Computed values

[rev-vdW-DF2] bare anatase TiO2(101), ordered monolayer of the thiol C11H25NS (R-SH → RS* + H*, R = 11-aminoundecyl, H* on a surface anion), 3.45 molecules per nm², 2 per cell (remark: not checked against measurements; protons moved, so the layer isn't quite the equation's product): reaction energy per molecule (from the uncoated surface and the gas, negative if favourable) = -1.67 eV, reaction energy per area (from the uncoated surface and the gas, negative if favourable) = -5.7 eV/nm²
[r²SCAN ΔSCF on r²SCAN+rVV10 geometries] Si(100)-2×1 surface saturated with H–Si–Si–OH dimers, all oriented the same way within a row, C atom (in a molecule with no bond to the surface; bonded to 3 H and C) of intact adsorbed EtCOOH, coverage 0.85 per nm² (remark: the surface is metastable, as it has a lower form; at best metastable, as a reacted form is lower): core-level C 1s binding energy (from the vacuum level of the adsorbate-free surface, calibrated to one measured line) = 289.92 eV
[r2SCAN] B4C (Cm), Se on C's site, on the 2a site with 6 B neighbours at a mean 1.74 Å: Bader charge of the Se atom (defect charge +2) = -0.94 e, Bader charge of the Se atom (defect charge 0) = -0.90 e, Bader charge of the Se atom (defect charge -2) = -0.82 e
[r²SCAN+rVV10] Ta(NMe2)5 adsorbed on bare monoclinic HfO2(001), coverage 0.95 per nm², reacted: split into TaC8H24N4 (on Hf and O) and C2H6N (on Hf), 1 Ta-N bond opened (remark: not checked against measurements; the clean slab may have lower forms; other products may be lower): reactive adsorption energy from the gas (negative if exothermic) = -3.04 eV
[r2SCAN] amorphous gallium zinc oxide with an atomic Ga:Zn ratio of 2:1, O atom (bonded to 2 Ga and 1 Zn; 2.73 Å from the defect) at interstitial H (charge -1; as H on metal; nearest metals Ga at 1.6 Å, Ga at 2.7 Å, Zn at 2.8 Å, Zn at 3.0 Å and Ga at 3.0 Å) (remark: such values missed their lab check; a learned potential made the glass; usually not the lowest form at this charge; includes a lasting rearrangement of the glass): quadrupole coupling C_Q of ¹⁷O = 4.85 MHz, field-gradient asymmetry η = 0.53
[BEEF-vdW + harmonic transition-state theory on rescaled rev-vdW-DF2 geometries and vibrations] F diffusion into the Si-terminated (112) surface of tetragonal WSi2, the most weakly bound atom of an adsorbed layer of 4.8 F atoms/nm² (4 per cell), with the others left on the surface, from its most stable site on the surface to that up to 2.15 Å deep (remark: not checked against measurements; the saddle leads to a state with another adatom moved): log10 of the rate constant in s⁻¹ (200 °C) = -42.6, log10 of the rate constant in s⁻¹ (300 °C) = -33.1, log10 of the rate constant in s⁻¹ (400 °C) = -26.4
[rev-vdW-DF2] (CH3)3CNH2 adsorbed on Mo(110) precovered with 2.3 acac per nm², 1.75 nm² cell, acac: acetylacetonate (remark: the layer has a lower arrangement that the search missed): shortest bond from adsorbate N to surface Mo = 2.31 Å, longest C-C bond length within the adsorbate = 1.54 Å, C-N bond length within the adsorbate = 1.51 Å
[r²SCAN+rVV10 on rev-vdW-DF2 geometries] unmodified AlN (10-10) surface, ordered monolayer of the thiol C12H10S (R-SH → RS* + H*, R = biphenyl-4-yl, H* on a surface anion), 3.24 molecules per nm², 1 per cell (remark: not checked against measurements): reaction energy per molecule (from the uncoated surface and the gas, negative if favourable) = -3.96 eV
[RPBE//r²SCAN+rVV10] clean amorphous Al2O3 surface, etch step CCl4(g) → CCl3 (near the surface, with no covalent bond to it) + Cl (on 1 Al), with the surface's Al-O formed, where the CCl3 is held as a cation (CCl4 breaking its C-Cl bond), 1.11 nm² cell (remark: not checked against measurements; one patch of a glass that a learned potential made): activation barrier (from the adsorbed state) = 0.43 eV, transition-state energy (relative to the separated reactants) = 0.70 eV, reverse barrier = -0.03 eV, overall barrier (largest rise from any state to a later one) = 0.73 eV
[RPBE-D3(0) on r²SCAN+rVV10 geometries] one O2 molecule on free-standing graphene with a divacancy (remark: r2SCAN+rVV10 missed its lab check on the few such cases measured; the molecule can also react with the sheet): adsorption energy (in its physisorption well, negative if bound) = -0.095 eV
[PBEsol] single adatom of Co at a step of type A (square microfacet) on Zn(0001) (remark: the same calculation in r2SCAN+rVV10 missed its lab check on barriers; the adatom is metastable, as it's lower once it enters or rearranges the surface): hopping barrier along the step's foot = 0.040 eV
[r²SCAN+rVV10] a-Si3N4 surface model with 4.3 NH2 sites and 4.3 NH sites per nm², etch step (*N)2(*NH)SiF + HF(g) + NH3(g) → (*N)2SiF2 + *NH2 + NH3(g) (HF breaking the Si-N back bond (to *NH), with NH3 as the proton's relay), at the Si that starts bonded to F at 1.61, N at 1.70, N at 1.78 and N at 1.82 Å, whose 1.70 Å bond breaks, 1.16 nm² cell (remark: its edge-sharing tetrahedra may be unusually reactive; one patch of a glass that a learned potential made; one site of one small amorphous model; other bonds change too; the surface is metastable, as it has a lower form): zero-point correction to the reaction energy (from the separated reactants to the separated products) = 0.10 eV
[r²SCAN+rVV10] a-SiC:H (42 at.% H, Si40C44H60), reaction Si-Si + H2S → Si-SH + H-Si of one molecule with one Si-Si bond, lowest found in a search over such bonds (remark: this method missed its lab check on reaction energies; the glass is a bond-switching model): reaction energy (from the free gas and the empty glass, negative if favourable) = -0.03 eV
[r2SCAN] zinc monoxide (ZnO), Al atom occupying a Zn lattice site, charge +1, C3v symmetry, atom: the defect's Al, with 4 O as neighbours: on-site force constant (stiffest axis, with all other atoms held) = 25.3 eV/Å², on-site force constant (middle axis, with all other atoms held) = 25.2 eV/Å², on-site force constant (softest axis, with all other atoms held) = 23.9 eV/Å²
[rev-vdW-DF2] bare TiN(100), ordered monolayer of the carboxylic acid C19H38O2 (R-COOH → RCOO* + ½ H2, R = octadecyl), 4.48 molecules per nm², 2 per cell (remark: this kind of calculation missed its lab check): monolayer thickness (from the uncoated surface's top atom to the molecules', not counting H) = 21.2 Å
[DD-RSH-CAM] bixbyite lanthanum(III) oxide, Sb atom occupying a La lattice site, on the 8a site with 6 O neighbours at a mean 2.45 Å: distance from the Sb atom to its nearest neighbour, O (charge +2) = 2.03 Å, displacement of the Sb atom from the lattice site (charge +2) = 0.00 Å, distance from the Sb atom to its nearest neighbour, O (charge 0) = 1.98 Å, displacement of the Sb atom from the lattice site (charge 0) = 0.44 Å, distance from the Sb atom to its nearest neighbour, O (charge -2) = 2.27 Å, displacement of the Sb atom from the lattice site (charge -2) = 0.94 Å
[r2SCAN] IrAl (Pm-3m), Co on Ir's site (remark: not checked against measurements; the ideal crystal is unstable in this method; may not be converged with the cell's size): solution energy (against bulk Co and bulk Ir) = 0.40 eV
[TASK on r²SCAN geometries] ZnTe:Na (F-43m, [Na] = 1.1×10²¹ cm⁻³, 6.25% of the Zn sublattice), periodic array of neutral dopants, at the undoped r2SCAN+rVV10 lattice, no spin-orbit coupling (remark: the same calculation in HSE06 missed its lab check): calculated change in the band gap on doping (between the host-like band edges) = 0.041 eV
[r²SCAN+rVV10] monoclinic ZrO2 (-111) surface without adsorbates, etch step ClF3(g) → ClF2 (on 1 O) + F (on 1 Zr) (ClF3 breaking its Cl-F bond), 1.33 nm² cell (remark: other bonds change too; so low a frequency is only rough): lower bound on the transition state's imaginary frequency = 30 cm-1
[HISS] diamond-cubic Ge (Fd-3m), Ga on Ge's site next to S on Ge's site, net spin 0 μB at charge +1 and 1 μB at charge 0 (remark: such barriers missed their lab check, and real ones can be far lower): Marcus capture barrier (electron capture at charge +1) = 0.22 eV
[PBEsol on r²SCAN geometries] added La atom in a-Ta50C25N25, relaxed from the largest voids, mean over sites (remark: the same calculation in r2SCAN missed its lab check; a learned potential made the glass; other atoms move most in some hops; single hops understate the barrier to diffusion): barrier of the easiest single hop = 2.71 eV, solution energy at the easiest hop's saddle (against bulk La) = 3.11 eV
[r²SCAN+rVV10 on rev-vdW-DF2 geometries] unmodified RuAl (110) surface, ordered monolayer of the thiol C18H38S (R-SH → RS* + ½ H2, R = octadecyl), 3.19 molecules per nm², 2 per cell (remark: this kind of calculation missed its lab check; r2SCAN+rVV10's magnetism here may be an artefact; such changes were mostly too negative): change in work function on coating = -1.06 eV
[PBEsol] α-cristobalite SiO2(101) surface with 4.9 single silanol groups per nm², band of the Si-O stretch of OH bonded to Si (mixed with the bend of OH bonded to Si; motion of the slab's own bonds; 6 modes per cell) at the reacting site before the step O-H* + Mo(NMe2)4 → O-Mo(NMe2)3* + HNMe2, 1.6 nm² cell: mean length of the stretching bonds = 1.641 Å
[HSE06 on r²SCAN+rVV10 geometries] wurtzite AlN with Li on 12.5% of the cation sites and V on 12.5% of the cation sites, stress-free, one quasi-random Al36Li6V6N48 cell (remark: this method missed its lab check; a structure wasn't relaxed in its final electronic state; a structure has almost no gap, so the k-mesh may be too coarse): calculated band gap (counting any defect levels) = 0.8 eV